Calculated properties

We ran r2SCAN+rVV10 on the reaction O-H* + NiCp2 → O-Ni(C5H5)* + CpH (NiCp2 = bis(cyclopentadienyl)nickel) at a full inhibitor layer of (dimethylamino)trimethylsilane (bound by SiMe3(NMe2) + H* → SiC3H9* + C2H7N; 0.7 per nm²) on methylated a-SiO2 (SiOCH model) with 2.8 Si-CH3 and 1.4 OH per nm² (1.45 nm² supercell) (remark: one patch of a glass that a learned potential made; the slab may have a lower form) and found that its reacting H···C separation at the transition state is 1.38 Å, its reacting Ni···O separation at the transition state is 1.91 Å, its reacting O···H separation at the transition state is 1.25 Å, its reacting nickel–carbon distance at the transition state, shortest of 5 is 2.15 Å and its longest reacting Ni–C distance at the TS (of 5) is 3.45 Å. We ran r2SCAN+rVV10 on the reaction Hf(NEtMe)4 → Hf(NEtMe)3* + NEtMe* (opening one of the surface's Si-N bonds; Hf(NEtMe)4 = tetrakis(ethylmethylamido)hafnium) on Si3N4 (amorphous, 4.3 F and 4.3 NH per nm² of surface) (1.16 nm² supercell) (remark: crowded by its periodic images; one patch of a glass that a learned potential made; the slab has a lower form) and found that its Hf–N separation at the saddle point for the bond that forms is 2.15 Å, its N–Si separation at the saddle point for the bond that forms is 1.81 Å, its Hf–N separation at the saddle point for the bond that breaks is 2.64 Å, its N–Si separation at the saddle point for the bond that breaks is 2.61 Å and its lower bound on the imaginary frequency of the transition state is 72 cm⁻¹.